When an In atom (bonded to 6 O; 3.48 Å from the defect) at an O vacancy (charge +2; the missing O was bonded to 3 In and 1 Zn; nearest metals In at 2.5 Å, In at 2.6 Å, Zn at 2.7 Å, In at 2.9 Å and In at 3.4 Å) in amorphous oxide with a metal composition of In:Ga:Zn = 3:1:1 is calculated with r²SCAN (remark: such values missed their lab check, which had only other elements; a learned potential made the glass; the sign means little, as η is near 1), the quadrupole coupling C_Q of ¹¹⁵In is -147 MHz and the field-gradient asymmetry η is 0.90.